Simulation summary

adsorbate-free W (110) facet, surface W atom (bonded to 10 W, and to O and C of the adsorbate; 0.1 Å above the adsorbate-free surface's top heavy atom; one of 4 alike) beside reacted W(CO)6 (split into C5O5W (on W) and CO (on W)), adsorbate coverage of 0.88 per nm² by r²SCAN on r²SCAN+rVV10 geometries (remark: other products may be lower) → Bader charge of W (ground state) 0.20 e, Bader charge of W (with the core hole, counting its charge) -0.35 e, range of the initial-state W 4f7/2 shifts over the like atoms (highest less lowest) 0.25 eV